compound & system & functional & remark & result \\
\hline
the gas-phase reaction PH2(nPr) → PH3 + propene & - & ωB97M(2)//PBE0-D3(BJ) & not checked against measurements & activation enthalpy at 298 K (one step) 299.7 kJ/mol \\
CF$_3$C(O)CC(O)CF$_2$O* → CF$_2$C(O)CC(CF$_3$)O* + O* on Cu(111) & - & rev-vdW-DF2 & - & C-O distance in the transition state (breaking bond) 2.35 Å; magnitude of the transition state's imaginary frequency (rigid slab) 133 cm-1; net Bader charge on the adsorbate in the transition state -1.91 e; zero-point correction to the forward barrier -0.06 eV \\
amorphous InGaZnO4 (cooled at 3 K/ps) & O atom (of a hydroxyl; neighbours Zn at 1.99 Å (which has 4 O), In at 2.32 Å (6 O); H at 0.962 Å; 0.96 Å from the defect) at interstitial H (charge -1; as a hydroxyl; nearest metals Zn at 2.5 Å, Ga at 2.7 Å, Ga at 2.8 Å, Zn at 2.8 Å and In at 2.9 Å) & LAK on r2SCAN geometries & such values missed their lab check; a learned potential made the glass; metals trap two of the electrons, and in HSE06 such forms are almost never as stable as charge +1 & quadrupole coupling C_Q of ¹⁷O -7.32 MHz; field-gradient asymmetry η 0.27 \\
amorphous SiO2 with 4.1 OH per nm² & inhibitor layer of trimethoxy(propyl)silane (bound by Si(nPr)(OMe)3 + H* → SiC5H13O2* + CH4O), 1.45 nm² cell & rev-vdW-DF2//r2SCAN+rVV10 & r2SCAN+rVV10 missed its lab check on layers' densities and losses; one patch of a glass that a learned potential made; the slab has a lower form; this layer may not form & saturation coverage (until sites run out or further molecules gain over 0.6 eV less than the first) 2.1 molecules per nm² \\
β-Si$_3$N$_4$(0001) with surface group densities of 6.0 nm⁻² (OH) and 6.0 nm⁻² (NH) & bis(ethylcyclopentadienyl)ruthenium adsorbed, 1.50 nm² of surface per supercell & optB88-vdW//r2SCAN+rVV10 & not checked against measurements; the slab has a lower form & molecular adsorption energy (negative if bound) -1.06 eV \\
bare Ru(0001) & C atom (bonded to 2 H and 2 C; one of 2 alike) of intact adsorbed trimethyl(pyrrolidino)silane, coverage 0.99 per nm² & r2SCAN on r2SCAN+rVV10 geometries & the hole is probably overscreened in this small cell & Bader charge of C (with the core hole, counting its charge) -1.09 e; adsorbate's gain of Bader electrons with the core hole (which overstates the charge transfer) 0.43 \\
gaseous Cu(OAc)2 & name: bis(acetato)copper & PBE0-D3(BJ)//ωB97X-D3(BJ) & not checked against measurements; the double hybrid and the other functionals disagree & adiabatic electron affinity (the anion is rearranged) 2.31 eV; anion vertical detachment energy (the anion is rearranged) 3.80 eV \\
AlN(10$\bar{1}$0) with 1 ML NH$_2$ atop surface Al and 1 ML H atop surface N (one per site) & band of the antisymmetric Hf-N stretch of N bonded to two C and Hf (mixed with the rock of CH3 bonded to N; one mode per cell) at the reacting site after the step N-H* + Hf(NMe2)4 → N-Hf(NMe2)3* + HNMe2, computational cell 0.9 nm² in area & PBEsol & the product may have lower forms; less sure, as it couples to atoms that were held & harmonic wavenumber 503 cm-1 \\